Relaxed structures from a DFT study of Ti substituting for Rh at the coincidence interface of RhAl(110) with O-terminated α-quartz SiO2(0001)

They can include metastable forms and reference structures, such as a clean host or a free molecule. Learned potentials proposed many of the starting structures, and made any amorphous part.

A periodic cell (Al61O72Rh60Si30Ti), relaxed in r2SCAN with the first 38 atoms held:
224
Lattice="0 8.4245 0 -14.8926 0 0 0.5693 0.2004 23.4122" pbc="T T T"
Al -10.177 3.389 0.026
Al -4.3 7.672 0.021
Rh -2.67 1.131 0.125
Al -13.15 7.569 0.123
Rh -14.691 1.071 0.217
Rh -8.863 1.084 0.192
Rh -11.723 1.167 0.22
Rh -5.828 1.233 0.186
Rh -11.788 5.259 0.218
Rh -14.634 5.407 0.199
Rh -8.808 5.444 0.193
Rh -5.75 5.397 0.224
Rh -2.781 5.425 0.198
Si -7.641 7.001 20.704
Si -2.621 7.114 20.727
Si -10.2 2.523 20.787
Si -0.187 2.791 20.788
Si -5.125 2.963 20.756
Si -12.622 6.789 20.821
O -1.437 8.027 21.31
O -3.936 3.695 21.536
O -11.61 2.44 21.59
O -14.025 6.661 21.62
O -8.972 6.839 21.62
O -6.437 7.47 21.654
O -1.427 2.673 21.831
O -6.325 2.757 21.832
O -9.073 2.814 21.922
O -14.063 3.468 21.922
O -3.625 6.866 21.979
O -11.574 7.216 22.04
Al -0.347 7.653 22.608
Al -12.498 3.417 22.828
Al -9.851 7.687 22.899
Al -3.614 3.521 23.243
Al -6.742 3.625 23.315
Al -0.682 3.595 23.274
Al -6.664 7.776 23.361
Al -1.279 1.241 2.146
Al -7.267 1.262 2.136
Al -4.244 1.27 2.083
Rh -2.756 3.341 2.115
Rh -14.682 3.365 2.133
Al -7.244 5.485 2.13
Al -1.288 5.472 2.119
Al -13.196 1.261 2.172
Al -10.218 1.251 2.175
Rh -11.698 3.348 2.188
Rh -8.707 3.376 2.159
Rh -5.743 3.373 2.158
Al -13.191 5.45 2.196
Al -10.222 5.479 2.169
Al -4.251 5.47 2.155
Rh -14.691 7.543 2.196
Rh -11.673 7.566 2.183
Rh -8.718 7.583 2.187
Rh -5.745 7.598 2.161
Rh -2.776 7.596 2.166
Al -13.186 3.362 4.223
Al -10.207 3.373 4.224
Al -7.213 3.379 4.225
Al -4.245 3.366 4.201
Al -1.265 3.365 4.191
Al -13.18 7.574 4.214
Al -10.186 7.581 4.249
Al -7.233 7.589 4.221
Al -4.24 7.59 4.207
Al -1.282 7.572 4.227
Rh -14.673 1.256 4.263
Rh -11.689 1.263 4.285
Rh -8.712 1.287 4.277
Rh -5.737 1.272 4.253
Rh -2.761 1.276 4.254
Rh -14.678 5.469 4.282
Rh -11.691 5.479 4.286
Rh -8.707 5.48 4.277
Rh -5.737 5.492 4.267
Rh -2.758 5.464 4.252
Rh -14.663 3.363 6.332
Rh -11.682 3.378 6.34
Rh -8.703 3.391 6.34
Rh -5.729 3.384 6.338
Rh -2.753 3.359 6.317
Rh -14.657 7.583 6.336
Rh -11.687 7.591 6.339
Rh -8.695 7.598 6.347
Rh -5.735 7.596 6.335
Rh -2.76 7.591 6.311
Al -13.168 1.261 6.373
Al -10.18 1.274 6.388
Al -7.212 1.274 6.383
Al -4.251 1.268 6.362
Al -1.262 1.26 6.366
Al -13.175 5.477 6.392
Al -10.192 5.483 6.387
Al -7.21 5.492 6.395
Al -4.238 5.481 6.369
Al -1.27 5.47 6.372
Rh -2.727 1.241 8.416
Rh -11.669 1.28 8.422
Rh -8.69 1.273 8.449
Rh -5.715 1.267 8.448
Al -13.176 3.371 8.431
Al -7.218 3.384 8.438
Al -4.244 3.376 8.432
Al -1.246 3.354 8.415
Rh -8.692 5.509 8.44
Rh -2.749 5.48 8.389
Al -10.198 7.593 8.433
Al -4.287 7.584 8.445
Al -1.233 7.58 8.408
Rh -14.651 1.241 8.47
Al -10.175 3.385 8.465
Rh -14.662 5.477 8.451
Rh -11.679 5.473 8.451
Rh -5.717 5.501 8.477
Al -13.161 7.577 8.466
Al -7.187 7.611 8.515
Rh -11.707 3.3 10.383
Rh -5.713 3.314 10.418
Rh 0.194 3.338 10.402
Rh -8.677 3.353 10.39
Rh -2.764 3.366 10.376
Rh -8.743 7.541 10.398
Rh -2.714 7.54 10.362
Rh 0.216 7.49 10.447
Rh -11.686 7.552 10.391
Rh -5.677 7.604 10.554
Al -13.097 1.233 10.702
Al -4.175 1.238 10.715
Al -10.193 1.326 10.684
Al -13.158 5.477 10.744
Al -7.23 5.574 10.658
Ti -1.253 1.246 10.768
Al -1.297 5.389 10.844
Al -10.135 5.471 10.785
Al -7.157 1.276 10.921
Al -4.196 5.52 10.886
O -9.823 0.315 12.121
O -12.646 4.479 12.159
O -7.031 4.647 12.177
O -13.345 1.549 12.425
O -10.386 5.667 12.523
O -0.566 0.132 12.649
O -4.038 1.413 12.59
O -7.564 1.463 12.645
Al -3.926 3.262 12.647
Al -1.924 7.401 12.586
O -4.54 5.11 12.705
O -1.305 5.718 12.812
O -5.48 7.618 12.817
Si -8.744 0.594 13.32
Si -11.495 4.791 13.287
Si -6.02 4.823 13.409
Si -14.102 0.647 13.492
Si -4.529 0.189 13.557
O -2.501 3.4 13.605
O -10.759 3.48 13.893
O -8.14 7.643 13.918
O -5.416 3.342 13.987
Si -1.591 4.627 14.015
O -3.033 7.793 14.043
O -13.132 7.888 14.02
O -12.248 5.489 14.542
O -9.539 1.285 14.557
O -0.205 4.03 14.58
O -6.77 5.515 14.657
O 0.214 1.406 14.788
O -4.956 0.941 14.932
Si -10.304 2.573 15.141
O -2.325 5.506 15.167
Si -7.72 6.757 15.179
Si -12.741 6.856 15.216
Si -5.369 2.436 15.386
Si -2.804 6.985 15.529
Si -0.203 2.744 15.571
O -11.639 2.194 15.981
O -6.828 2.447 16.008
O -9.088 6.342 15.952
O -14.095 6.671 16.077
O -1.663 2.544 16.216
O -9.295 3.297 16.192
O -4.228 6.962 16.208
O -11.559 7.326 16.218
O -6.806 7.532 16.27
O -4.258 3.075 16.361
O -1.637 7.696 16.373
O -14.042 3.037 16.735
Si -7.945 3.015 17.032
Si -10.162 7.003 16.979
Si -0.274 7.215 17.145
Si -12.53 2.765 17.196
Si -2.875 2.919 17.204
Si -5.484 7.341 17.166
O -9.658 8.417 17.57
O -7.441 4.402 17.668
O -11.98 4.155 17.78
O -5.188 0.316 17.909
O -2.558 4.294 17.989
O 0.277 8.497 17.952
O -0.57 5.999 18.15
O -8.12 1.953 18.229
O -5.595 6.135 18.218
O -3.007 1.724 18.27
O -10.32 6.029 18.27
O -12.553 1.681 18.386
Si -8.884 0.663 18.817
Si -6.489 4.953 18.852
Si -4.063 0.744 18.997
Si -11.141 4.836 18.974
Si -1.445 4.929 18.977
Si -13.607 0.677 19.062
O -5.555 3.77 19.414
O -0.467 3.769 19.542
O -3.304 7.828 19.451
O -7.853 8.042 19.472
O -10.208 3.746 19.704
O -12.714 7.933 19.708
O -9.902 1.148 19.987
O -12.148 5.427 20.11
O -7.368 5.54 20.06
O 0.442 1.431 20.213
O -2.122 5.662 20.225
O -4.713 1.472 20.261

A periodic cell (Al61O72Rh60Si30Ti), relaxed in r2SCAN with the first 38 atoms held:
224
Lattice="0 8.4245 0 -14.8926 0 0 0.5693 0.2004 23.4122" pbc="T T T"
Al -10.177 3.389 0.026
Al -4.3 7.672 0.021
Rh -2.67 1.131 0.125
Al -13.15 7.569 0.123
Rh -14.691 1.071 0.217
Rh -8.863 1.084 0.192
Rh -11.723 1.167 0.22
Rh -5.828 1.233 0.186
Rh -11.788 5.259 0.218
Rh -14.634 5.407 0.199
Rh -8.808 5.444 0.193
Rh -5.75 5.397 0.224
Rh -2.781 5.425 0.198
Si -7.641 7.001 20.704
Si -2.621 7.114 20.727
Si -10.2 2.523 20.787
Si -0.187 2.791 20.788
Si -5.125 2.963 20.756
Si -12.622 6.789 20.821
O -1.437 8.027 21.31
O -3.936 3.695 21.536
O -11.61 2.44 21.59
O -14.025 6.661 21.62
O -8.972 6.839 21.62
O -6.437 7.47 21.654
O -1.427 2.673 21.831
O -6.325 2.757 21.832
O -9.073 2.814 21.922
O -14.063 3.468 21.922
O -3.625 6.866 21.979
O -11.574 7.216 22.04
Al -0.347 7.653 22.608
Al -12.498 3.417 22.828
Al -9.851 7.687 22.899
Al -3.614 3.521 23.243
Al -6.742 3.625 23.315
Al -0.682 3.595 23.274
Al -6.664 7.776 23.361
Al -1.294 1.239 2.144
Al -7.279 1.26 2.138
Al -4.26 1.269 2.085
Rh -2.775 3.337 2.113
Rh -14.699 3.361 2.126
Al -7.254 5.482 2.133
Al -1.301 5.467 2.118
Al -10.229 1.249 2.175
Al -13.207 1.259 2.17
Rh -11.713 3.344 2.184
Rh -8.719 3.374 2.16
Rh -5.761 3.37 2.162
Al -13.205 5.446 2.194
Al -10.233 5.476 2.167
Al -4.267 5.465 2.156
Rh -14.71 7.539 2.184
Rh -11.685 7.564 2.18
Rh -8.733 7.58 2.186
Rh -5.762 7.596 2.163
Rh -2.797 7.596 2.167
Rh -14.7 1.25 4.245
Al -13.219 3.357 4.222
Al -10.227 3.368 4.217
Al -7.232 3.374 4.24
Al -4.275 3.362 4.21
Al -1.293 3.36 4.194
Rh -2.787 5.454 4.244
Al -13.205 7.57 4.202
Al -10.208 7.578 4.248
Al -7.26 7.585 4.224
Al -4.269 7.584 4.208
Al -1.309 7.565 4.217
Rh -11.713 1.259 4.282
Rh -8.736 1.283 4.281
Rh -5.764 1.266 4.26
Rh -2.791 1.277 4.255
Rh -14.707 5.464 4.264
Rh -11.711 5.474 4.276
Rh -8.731 5.475 4.278
Rh -5.762 5.487 4.275
Al -1.294 1.258 6.347
Rh -14.711 3.364 6.313
Rh -11.704 3.375 6.321
Rh -8.742 3.385 6.346
Rh -2.801 3.367 6.326
Rh -14.697 7.572 6.297
Rh -11.718 7.579 6.332
Rh -5.774 7.587 6.348
Rh -2.801 7.564 6.298
Al -13.211 1.255 6.362
Al -10.218 1.266 6.396
Al -7.248 1.271 6.395
Al -4.299 1.265 6.358
Rh -5.76 3.377 6.365
Al -13.208 5.47 6.366
Al -10.226 5.478 6.389
Al -7.248 5.481 6.394
Al -4.272 5.464 6.381
Al -1.311 5.455 6.371
Rh -8.73 7.591 6.351
Rh -2.822 1.237 8.356
Rh -14.685 1.266 8.388
Rh -11.711 1.27 8.418
Al -13.174 3.358 8.362
Al -7.274 3.371 8.444
Rh -8.736 5.502 8.445
Rh 0.203 5.455 8.389
Al -13.215 7.577 8.425
Al -10.251 7.589 8.439
Al -4.333 7.566 8.441
Al -1.269 7.571 8.364
Rh -8.735 1.265 8.458
Rh -5.76 1.274 8.474
Al -1.4 3.305 8.484
Al -10.241 3.368 8.479
Rh -2.802 5.403 8.45
Rh -11.716 5.457 8.468
Rh -5.765 5.472 8.487
Al -7.238 7.605 8.514
Al -4.232 3.351 8.567
Rh 0.146 3.41 10.299
Rh -2.754 7.436 10.314
Rh -11.822 3.233 10.415
Rh -8.753 3.341 10.388
Rh 0.156 7.488 10.374
Rh -11.788 7.579 10.386
Rh -8.803 7.552 10.405
Rh -5.74 3.305 10.478
Rh -5.747 7.613 10.543
Al -4.143 1.196 10.621
Rh -1.389 1.202 10.717
Al -10.3 1.299 10.716
Al -1.243 5.424 10.707
Al -10.213 5.481 10.728
Al -7.307 5.57 10.651
Al -13.332 1.188 10.825
Al -13.229 5.474 10.779
Al -4.334 5.556 10.763
Al -7.218 1.278 10.938
O -9.855 0.315 12.152
O -12.634 4.467 12.186
O -7.013 4.669 12.176
Ti -0.659 2.422 12.319
O -4.042 1.373 12.508
Al -4.13 3.186 12.514
O -10.363 5.658 12.48
Al -1.616 7.551 12.504
O -13.794 1.456 12.635
O -4.489 5.079 12.62
O -1.44 5.682 12.607
O -7.589 1.46 12.672
O -5.485 7.568 12.811
O -2.427 3.351 13.111
Si -8.773 0.591 13.344
Si -11.458 4.803 13.278
Si -5.975 4.879 13.377
Si -4.491 0.143 13.498
O -0.318 7.844 13.612
Si -1.682 4.637 13.806
Si -14.027 0.437 13.897
O -10.727 3.494 13.899
O -8.167 7.635 13.937
O -5.375 3.369 13.967
O -3.012 7.781 13.957
O -0.32 3.862 14.307
O -12.671 8.122 14.338
O -12.195 5.529 14.53
O -9.564 1.277 14.59
O -6.702 5.543 14.647
O -4.913 0.95 14.857
O -2.412 5.403 15.009
O 0.325 1.421 15.071
Si -10.301 2.586 15.158
Si -7.671 6.767 15.181
Si -12.579 6.848 15.347
Si -5.359 2.418 15.351
Si -2.789 6.938 15.404
Si -0.183 2.834 15.605
O -11.659 2.267 15.991
O -6.818 2.429 15.97
O -8.991 6.301 16.006
O -14.018 6.686 16.072
O -4.198 6.924 16.131
O -1.665 2.676 16.188
O -9.276 3.293 16.206
O -6.749 7.565 16.242
O -4.255 3.066 16.335
O -1.619 7.557 16.311
O -11.477 7.137 16.468
O -14.01 3.376 16.66
Si -7.908 3.018 17.019
Si -10.011 6.945 17.092
Si -0.252 7.17 17.118
Si -5.42 7.337 17.121
Si -12.55 2.886 17.183
Si -2.889 2.957 17.208
O -7.375 4.406 17.625
O -9.555 8.412 17.575
O -5.11 0.318 17.847
O -11.891 4.216 17.79
O -2.59 4.33 17.996
O 0.225 8.464 17.957
O -0.529 5.946 18.119
O -8.07 1.983 18.241
O -5.552 6.148 18.191
O -2.965 1.739 18.251
O -12.703 1.753 18.319
O -10.117 6.01 18.411
Si -8.833 0.693 18.832
Si -6.456 4.971 18.831
Si -13.65 0.674 19.048
Si -4.03 0.754 18.974
Si -11.067 4.86 19.013
Si -1.44 4.929 18.973
O -5.537 3.791 19.417
O -3.284 7.838 19.445
O -0.481 3.747 19.527
O -7.81 8.083 19.503
O -10.175 3.742 19.725
O -12.725 7.949 19.701
O -9.9 1.161 19.963
O -7.36 5.561 20.018
O -12.123 5.442 20.104
O 0.421 1.419 20.219
O -4.71 1.484 20.221
O -2.102 5.672 20.218

A periodic cell (Al61O72Rh60Si30Ti), relaxed in r2SCAN with the first 38 atoms held:
224
Lattice="0 8.4245 0 -14.8926 0 0 0.5693 0.2004 23.4122" pbc="T T T"
Al -10.177 3.389 0.026
Al -4.3 7.672 0.021
Rh -2.67 1.131 0.125
Al -13.15 7.569 0.123
Rh -14.691 1.071 0.217
Rh -8.863 1.084 0.192
Rh -11.723 1.167 0.22
Rh -5.828 1.233 0.186
Rh -11.788 5.259 0.218
Rh -14.634 5.407 0.199
Rh -8.808 5.444 0.193
Rh -5.75 5.397 0.224
Rh -2.781 5.425 0.198
Si -7.641 7.001 20.704
Si -2.621 7.114 20.727
Si -10.2 2.523 20.787
Si -0.187 2.791 20.788
Si -5.125 2.963 20.756
Si -12.622 6.789 20.821
O -1.437 8.027 21.31
O -3.936 3.695 21.536
O -11.61 2.44 21.59
O -14.025 6.661 21.62
O -8.972 6.839 21.62
O -6.437 7.47 21.654
O -1.427 2.673 21.831
O -6.325 2.757 21.832
O -9.073 2.814 21.922
O -14.063 3.468 21.922
O -3.625 6.866 21.979
O -11.574 7.216 22.04
Al -0.347 7.653 22.608
Al -12.498 3.417 22.828
Al -9.851 7.687 22.899
Al -3.614 3.521 23.243
Al -6.742 3.625 23.315
Al -0.682 3.595 23.274
Al -6.664 7.776 23.361
Al -1.287 1.232 2.144
Al -7.28 1.253 2.135
Al -4.255 1.263 2.083
Rh -2.768 3.331 2.11
Rh -14.692 3.355 2.128
Al -7.255 5.476 2.129
Al -1.296 5.461 2.117
Al -10.23 1.24 2.176
Al -13.203 1.251 2.172
Rh -11.712 3.336 2.188
Rh -8.722 3.367 2.159
Rh -5.758 3.365 2.156
Al -13.2 5.438 2.195
Al -10.235 5.467 2.171
Al -4.262 5.46 2.153
Rh -14.703 7.533 2.191
Rh -11.684 7.556 2.184
Rh -8.733 7.573 2.187
Rh -5.759 7.591 2.158
Rh -2.789 7.59 2.16
Rh -5.76 1.26 4.248
Rh -2.78 1.264 4.247
Al -13.207 3.344 4.231
Al -10.233 3.355 4.23
Al -7.24 3.363 4.22
Al -4.26 3.355 4.198
Al -1.281 3.35 4.192
Rh -2.776 5.453 4.235
Al -13.198 7.556 4.21
Al -7.256 7.575 4.221
Al -4.262 7.578 4.2
Al -1.299 7.557 4.218
Rh -14.69 1.243 4.255
Rh -11.711 1.244 4.29
Rh -8.736 1.27 4.279
Rh -14.696 5.448 4.274
Rh -11.712 5.458 4.287
Rh -8.73 5.463 4.277
Rh -5.76 5.479 4.26
Al -10.207 7.563 4.252
Al -4.283 1.252 6.345
Rh -14.692 3.342 6.337
Rh -8.738 3.365 6.342
Rh -5.768 3.368 6.321
Rh -2.778 3.361 6.303
Rh -14.683 7.555 6.316
Rh -11.717 7.552 6.343
Rh -5.765 7.579 6.332
Rh -2.784 7.567 6.29
Al -13.2 1.237 6.378
Al -10.216 1.247 6.398
Al -1.285 1.248 6.353
Al -7.244 1.251 6.385
Rh -11.713 3.353 6.352
Al -13.209 5.443 6.395
Al -1.287 5.444 6.366
Al -10.223 5.454 6.391
Al -7.242 5.473 6.388
Al -4.267 5.467 6.35
Rh -8.726 7.574 6.352
Rh -2.798 1.247 8.34
Rh -14.666 1.242 8.446
Rh -11.709 1.234 8.424
Rh -5.758 1.249 8.449
Al -7.261 3.357 8.429
Al -4.311 3.359 8.381
Rh -8.729 5.475 8.44
Rh -2.773 5.461 8.361
Al -13.204 7.538 8.448
Al -10.239 7.558 8.44
Al -4.303 7.567 8.438
Al -1.275 7.555 8.376
Rh -8.729 1.241 8.46
Al -13.232 3.313 8.488
Al -10.227 3.338 8.478
Al -1.235 3.296 8.502
Rh -14.683 5.364 8.477
Rh -11.72 5.418 8.482
Rh -5.753 5.484 8.461
Al -7.221 7.585 8.514
Rh -2.869 3.445 10.325
Rh -2.744 7.48 10.347
Rh -11.775 3.184 10.415
Rh -8.717 3.321 10.389
Rh -5.77 3.3 10.404
Rh 0.148 7.42 10.386
Rh -11.755 7.549 10.402
Rh -8.779 7.504 10.402
Rh -5.704 7.588 10.542
Al -13.294 1.128 10.749
Al -4.132 1.223 10.677
Rh -1.347 1.22 10.7
Al -10.258 1.257 10.69
Al -10.182 5.429 10.701
Al -13.201 5.469 10.676
Al -7.254 5.543 10.667
Al -1.377 5.392 10.751
Al -7.185 1.248 10.908
Al -4.229 5.528 10.875
O -9.828 0.273 12.129
Ti -0.758 2.607 12.089
O -12.816 4.411 12.107
O -6.983 4.652 12.2
O -10.531 5.618 12.414
O -13.847 1.605 12.488
Al -1.675 7.499 12.543
O -4.074 1.413 12.556
O -7.581 1.455 12.635
Al -3.922 3.247 12.589
O -4.471 5.095 12.718
O -1.354 5.66 12.709
O -5.492 7.596 12.803
Si -11.641 4.783 13.216
Si -8.762 0.596 13.323
O -2.29 3.298 13.395
Si -5.963 4.839 13.419
Si -4.512 0.162 13.52
O -0.329 7.97 13.503
Si -14.047 0.576 13.77
O -10.905 3.509 13.908
O -5.345 3.349 13.991
Si -1.578 4.67 13.965
O -8.165 7.656 13.958
O -3.03 7.785 13.979
O -12.707 8.223 14.229
O -12.361 5.603 14.409
O -9.584 1.333 14.516
O -0.188 4.056 14.525
O -6.711 5.535 14.664
O -4.933 0.928 14.9
O 0.342 1.523 14.976
Si -10.344 2.608 15.127
O -2.408 5.45 15.091
Si -7.676 6.764 15.19
Si -12.634 6.942 15.242
Si -5.353 2.412 15.373
Si -2.808 6.98 15.448
Si -0.15 2.871 15.661
O -11.645 2.225 16.022
O -6.821 2.446 15.973
O -9.003 6.295 15.998
O -14.045 6.804 16.024
O -9.285 3.322 16.142
O -1.638 2.668 16.224
O -4.215 6.948 16.168
O -11.481 7.152 16.336
O -6.771 7.566 16.264
O -1.64 7.637 16.333
O -4.244 3.051 16.358
O -14.004 3.277 16.796
Si -7.939 3.028 16.994
Si -10.053 6.952 17.046
Si -0.263 7.222 17.11
Si -5.446 7.346 17.148
Si -12.512 2.837 17.235
Si -2.875 2.948 17.225
O -7.411 4.404 17.636
O -9.599 8.41 17.559
O -11.868 4.19 17.798
O -5.14 0.324 17.88
O -2.583 4.323 18.014
O 0.228 8.497 17.971
O -0.529 5.961 18.078
O -8.121 1.977 18.202
O -5.575 6.142 18.202
O -2.965 1.729 18.267
O -12.618 1.716 18.383
O -10.175 6.034 18.378
Si -8.86 0.683 18.814
Si -6.477 4.961 18.834
Si -4.036 0.752 18.987
Si -11.069 4.862 19.019
Si -1.421 4.941 18.962
Si -13.635 0.675 19.066
O -5.553 3.779 19.415
O -3.295 7.83 19.448
O -0.464 3.762 19.532
O -7.833 8.075 19.493
O -10.162 3.76 19.74
O -12.726 7.932 19.698
O -9.907 1.162 19.96
O -7.369 5.555 20.029
O -12.127 5.435 20.113
O 0.43 1.421 20.23
O -4.703 1.481 20.241
O -2.077 5.685 20.211

A periodic cell (Al61O72Rh60Si30Ti), relaxed in r2SCAN with the first 38 atoms held:
224
Lattice="0 8.4245 0 -14.8926 0 0 0.5693 0.2004 23.4122" pbc="T T T"
Al -10.177 3.389 0.026
Al -4.3 7.672 0.021
Rh -2.67 1.131 0.125
Al -13.15 7.569 0.123
Rh -14.691 1.071 0.217
Rh -8.863 1.084 0.192
Rh -11.723 1.167 0.22
Rh -5.828 1.233 0.186
Rh -11.788 5.259 0.218
Rh -14.634 5.407 0.199
Rh -8.808 5.444 0.193
Rh -5.75 5.397 0.224
Rh -2.781 5.425 0.198
Si -7.641 7.001 20.704
Si -2.621 7.114 20.727
Si -10.2 2.523 20.787
Si -0.187 2.791 20.788
Si -5.125 2.963 20.756
Si -12.622 6.789 20.821
O -1.437 8.027 21.31
O -3.936 3.695 21.536
O -11.61 2.44 21.59
O -14.025 6.661 21.62
O -8.972 6.839 21.62
O -6.437 7.47 21.654
O -1.427 2.673 21.831
O -6.325 2.757 21.832
O -9.073 2.814 21.922
O -14.063 3.468 21.922
O -3.625 6.866 21.979
O -11.574 7.216 22.04
Al -0.347 7.653 22.608
Al -12.498 3.417 22.828
Al -9.851 7.687 22.899
Al -3.614 3.521 23.243
Al -6.742 3.625 23.315
Al -0.682 3.595 23.274
Al -6.664 7.776 23.361
Al -1.288 1.238 2.14
Al -7.278 1.257 2.134
Al -4.256 1.266 2.08
Rh -2.769 3.338 2.109
Rh -14.694 3.362 2.127
Al -7.254 5.48 2.128
Al -1.297 5.469 2.115
Al -10.227 1.247 2.173
Al -13.205 1.258 2.167
Rh -11.709 3.344 2.183
Rh -8.718 3.373 2.158
Rh -5.757 3.368 2.156
Al -13.202 5.448 2.19
Al -10.232 5.475 2.167
Al -4.262 5.465 2.151
Rh -14.707 7.54 2.187
Rh -11.684 7.565 2.183
Rh -8.731 7.576 2.185
Rh -5.757 7.594 2.16
Rh -2.789 7.594 2.161
Rh -14.694 1.252 4.25
Rh -2.779 1.272 4.245
Al -13.21 3.358 4.209
Al -10.224 3.364 4.221
Al -7.235 3.368 4.224
Al -4.263 3.36 4.188
Al -1.283 3.362 4.18
Rh -2.779 5.459 4.241
Al -13.207 7.571 4.202
Al -10.202 7.579 4.249
Al -7.258 7.584 4.221
Al -4.255 7.584 4.201
Al -1.301 7.567 4.218
Rh -11.71 1.259 4.283
Rh -8.732 1.277 4.278
Rh -5.755 1.262 4.253
Rh -14.698 5.466 4.27
Rh -11.714 5.476 4.276
Rh -8.726 5.47 4.278
Rh -5.756 5.486 4.262
Al -4.262 1.259 6.349
Al -1.29 1.253 6.349
Rh -14.692 3.367 6.312
Rh -11.725 3.369 6.323
Rh -5.745 3.371 6.326
Rh -2.779 3.367 6.298
Rh -14.689 7.574 6.319
Rh -11.731 7.589 6.326
Rh -5.753 7.587 6.325
Rh -2.783 7.574 6.305
Al -13.216 1.257 6.36
Al -10.209 1.264 6.38
Al -7.245 1.26 6.377
Rh -8.732 3.388 6.368
Al -13.202 5.474 6.388
Al -10.224 5.476 6.354
Al -7.243 5.479 6.376
Al -4.267 5.473 6.37
Al -1.296 5.471 6.365
Rh -8.728 7.571 6.378
Rh -14.676 1.243 8.424
Rh -2.772 1.227 8.386
Rh -11.751 1.272 8.436
Al -10.305 3.274 8.415
Al -7.173 3.287 8.399
Al -1.289 3.333 8.383
Al -13.221 3.394 8.435
Al -4.255 3.383 8.42
Rh -11.651 5.463 8.424
Rh -2.788 5.474 8.39
Rh 0.2 5.479 8.425
Al -4.296 7.549 8.434
Al -1.243 7.591 8.432
Al -10.322 7.676 8.393
Rh -8.72 1.253 8.526
Rh -5.716 1.252 8.458
Rh -5.813 5.498 8.456
Al -13.234 7.551 8.466
Al -7.145 7.657 8.473
Ti -8.778 5.48 8.746
Rh 0.128 3.406 10.344
Rh -8.755 3.537 10.287
Rh -8.755 7.407 10.295
Rh -11.741 3.309 10.407
Rh -5.73 3.349 10.399
Rh -2.808 3.431 10.37
Rh -11.749 7.496 10.379
Rh -2.741 7.472 10.365
Rh 0.182 7.438 10.497
Rh -5.686 7.582 10.553
Al -13.294 1.246 10.712
Al -4.067 1.229 10.705
Al -10.294 1.28 10.652
Rh -1.345 1.251 10.688
Al -7.144 1.275 10.801
Al -13.217 5.432 10.81
Al -1.323 5.388 10.846
Al -4.218 5.512 10.929
Al -7.137 5.565 10.884
Al -10.269 5.516 11.068
O -9.882 0.329 12.095
O -12.633 4.497 12.242
O -13.313 1.438 12.447
O -7.065 4.646 12.373
O -7.622 1.446 12.493
O -4.085 1.429 12.556
Al -1.766 7.447 12.574
Al -3.943 3.258 12.681
O -1.411 5.634 12.726
O -4.535 5.094 12.751
O -10.408 5.699 12.788
O -5.451 7.614 12.806
O -0.2 8.014 13.002
Si -8.761 0.58 13.259
Si -11.55 4.776 13.441
Si -4.486 0.182 13.536
Si -5.985 4.826 13.529
Si -13.921 0.529 13.608
O -2.519 3.357 13.629
O -8.109 7.651 13.885
O -10.835 3.426 13.971
Si -1.598 4.597 13.985
O -2.98 7.816 13.999
O -5.387 3.335 14.058
O -12.745 8.023 14.235
O -9.482 1.285 14.53
O -0.197 4.009 14.522
O -12.323 5.442 14.689
O 0.304 1.393 14.803
O -6.692 5.568 14.766
O -4.904 0.924 14.919
O -2.275 5.524 15.136
Si -10.263 2.532 15.176
Si -7.692 6.811 15.192
Si -5.304 2.4 15.436
Si -12.678 6.861 15.351
Si -0.125 2.745 15.542
Si -2.785 6.995 15.492
O -9.053 6.377 15.965
O -11.531 2.118 16.096
O -6.754 2.405 16.076
O -14.13 6.766 16.054
O -4.235 6.943 16.133
O -1.565 2.537 16.243
O -9.216 3.289 16.165
O -6.795 7.62 16.276
O -4.173 3.033 16.383
O -1.679 7.711 16.412
O -11.555 7.194 16.455
O -13.941 3.111 16.671
Si -7.893 3.017 17.047
Si -10.084 6.98 17.068
Si -5.45 7.369 17.13
Si -12.472 2.789 17.221
Si -2.784 2.911 17.22
Si -0.291 7.265 17.156
O -9.604 8.428 17.588
O -7.396 4.418 17.653
O -11.888 4.186 17.77
O -5.1 0.343 17.854
O -2.5 4.313 17.97
O 0.269 8.548 17.957
O -0.533 6.043 18.174
O -5.579 6.174 18.199
O -2.925 1.744 18.32
O -8.107 1.991 18.27
O -12.582 1.751 18.449
O -10.161 6.015 18.372
Si -8.856 0.686 18.84
Si -6.458 4.981 18.841
Si -4.019 0.762 18.988
Si -11.083 4.852 18.995
Si -1.409 4.952 18.978
Si -13.613 0.697 19.08
O -5.533 3.799 19.421
O -0.44 3.78 19.545
O -3.298 7.83 19.454
O -7.823 8.07 19.494
O -10.181 3.744 19.724
O -12.722 7.94 19.711
O -9.901 1.145 19.996
O -7.355 5.554 20.043
O -12.127 5.439 20.101
O 0.427 1.415 20.247
O -4.717 1.479 20.236
O -2.114 5.664 20.225
